TASK on r²SCAN geometries run on AlP (F-43m) with Te on 1.56% of the P sites (3.8×10²⁰ cm⁻³), periodic array of neutral dopants, at the undoped r2SCAN lattice, no spin-orbit coupling (remark: the same calculation in HSE06 missed its lab check) finished: m*_e,opt of the undoped host in the RBA at matched carrier density = 0.374 m0, rigid-band unscreened plasma energy of the pristine host at equal electron density = 1.18 eV
TASK on r²SCAN geometries run on Sn-doped GaP (F-43m, 6.25% of Ga sites substituted, 1.5×10²¹ cm⁻³), neutral dopants on a regular lattice, r2SCAN cell of the dopant-free crystal, SOC off (remark: the same calculation in HSE06 missed its lab check) finished: m*_e,opt of the undoped host in the RBA at matched carrier density = 0.399 m0, rigid-band unscreened plasma energy of the pristine host at equal electron density = 2.31 eV
DFT (r2SCAN) run on Ge-doped BAs (F-43m, 6.25% of B sites substituted, 2.3×10²¹ cm⁻³), neutral dopants on a regular lattice, r2SCAN cell of the dopant-free crystal, SOC off (remark: the same calculation in HSE06 missed its lab check) finished: m*_e,opt of the undoped host in the RBA at matched carrier density = 0.404 m0, rigid-band unscreened plasma energy of the pristine host at equal electron density = 2.79 eV
r²SCAN on r²SCAN+rVV10 geometries run on rhenium-doped 2H-MoSe2 (P63/mmc) at a doping level of 6.7×10²⁰ atoms/cm³ (4.17% Mo-site substitution), bulk layered material, ordered neutral dopants, lattice constants fixed at pristine r2SCAN+rVV10 values, SOC neglected (remark: the same calculation in HSE06 missed its lab check) finished: m*_e,opt of the undoped host in the RBA at matched carrier density = 0.677 m0, rigid-band unscreened plasma energy of the pristine host at equal electron density = 1.17 eV
DFT (r2SCAN) run on silicon (space group Fd-3m) substitutionally doped with beryllium to 3.9×10²⁰ atoms/cm³ (0.781 atomic percent), neutral dopants on a regular lattice, r2SCAN cell of the dopant-free crystal, SOC off (remark: the same calculation in HSE06 missed its lab check) finished: hole optical mass from rigid-band filling of the pure host to the same carrier concentration = 0.365 m0, unscreened Drude plasma frequency of the pure host with equivalent rigid-band hole doping = 1.71 eV
DFT (r2SCAN) run on O-doped 3C-SiC (F-43m) with 3.12% of the C sites substituted (1.5×10²¹ cm⁻³), neutral dopants in a periodic supercell, lattice constants fixed at the undoped r2SCAN values, 3m site symmetry, without SOC (remark: the same calculation in HSE06 missed its lab check; another form is close in energy, and other methods may prefer it) finished: m*_e,opt of the undoped host in the RBA at matched carrier density = 0.413 m0, rigid-band unscreened plasma energy of the pristine host at equal electron density = 3.18 eV
DFT (r2SCAN) run on H-substituted cubic SrTiO3 (Pm-3m) ([H] = 6.2×10²⁰ cm⁻³, 1.23% of O sites), neutral dopants on a regular lattice, r2SCAN cell of the dopant-free crystal, SOC off (remark: the same calculation in HSE06 missed its lab check) finished: m*_e,opt of the undoped host in the RBA at matched carrier density = 0.714 m0, rigid-band unscreened plasma energy of the pristine host at equal electron density = 1.10 eV
LAK on r²SCAN geometries run on Sn-doped α-Ga2O3 (space group R-3c), 1.56% Sn on the Ga sublattice, 6.5×10²⁰ cm⁻³, neutral dopants on a regular lattice, r2SCAN cell of the dopant-free crystal, SOC off (remark: the same calculation in HSE06 missed its lab check) finished: m*_e,opt of the undoped host in the RBA at matched carrier density = 0.377 m0, rigid-band unscreened plasma energy of the pristine host at equal electron density = 1.54 eV
HSE06 on r²SCAN geometries run on H-substituted cubic SrTiO3 (Pm-3m) ([H] = 1.0×10²¹ cm⁻³, 2.08% of O sites), neutral dopants on a regular lattice, r2SCAN cell of the dopant-free crystal, SOC off (remark: this method missed its lab check) finished: m*_e,opt of the undoped host in the RBA at matched carrier density = 0.692 m0, rigid-band unscreened plasma energy of the pristine host at equal electron density = 1.45 eV
TASK on r²SCAN geometries run on BP (space group F-43m) doped with 6.7×10²⁰ cm⁻³ Si occupying 1.56% of the P sublattice, neutral dopants on a regular lattice, r2SCAN cell of the dopant-free crystal, SOC off (remark: the same calculation in HSE06 missed its lab check) finished: hole optical mass from rigid-band filling of the pure host to the same carrier concentration = 0.354 m0, unscreened Drude plasma frequency of the pure host with equivalent rigid-band hole doping = 1.62 eV
DFT (r2SCAN) run on InAlP2 (P-4m2) with a substitutional Si concentration of 6.8×10²⁰/cm³ (6.25% of In lattice sites), ordered alloy, neutral dopants in a periodic supercell, undoped r2SCAN lattice parameters, without SOC (remark: the same calculation in HSE06 missed its lab check) finished: m*_e,opt of the undoped host in the RBA at matched carrier density = 0.429 m0, rigid-band unscreened plasma energy of the pristine host at equal electron density = 1.48 eV
TASK on r²SCAN+rVV10 geometries run on antimony-doped 2H-MoSe2 (P63/mmc) at a doping level of 6.7×10²⁰ atoms/cm³ (2.08% Se-site substitution), bulk layered material, ordered neutral dopants, lattice constants fixed at pristine r2SCAN+rVV10 values, SOC neglected (remark: the same calculation in HSE06 missed its lab check) finished: hole optical mass from rigid-band filling of the pure host to the same carrier concentration = 0.949 m0, unscreened Drude plasma frequency of the pure host with equivalent rigid-band hole doping = 0.989 eV
LAK on r²SCAN geometries run on AlP (space group F-43m) doped with 3.8×10²⁰ cm⁻³ S occupying 1.56% of the P sublattice, neutral dopants on a regular lattice, r2SCAN cell of the dopant-free crystal, SOC off (remark: the same calculation in HSE06 missed its lab check) finished: m*_e,opt of the undoped host in the RBA at matched carrier density = 0.419 m0, rigid-band unscreened plasma energy of the pristine host at equal electron density = 1.12 eV
DFT (r2SCAN) run on Nb-substituted cubic SrTiO3 (Pm-3m) ([Nb] = 6.2×10²⁰ cm⁻³, 3.7% of Ti sites), neutral dopants on a regular lattice, r2SCAN cell of the dopant-free crystal, SOC off (remark: the same calculation in HSE06 missed its lab check; forms that distort the whole host were lower) finished: m*_e,opt of the undoped host in the RBA at matched carrier density = 0.714 m0, rigid-band unscreened plasma energy of the pristine host at equal electron density = 1.10 eV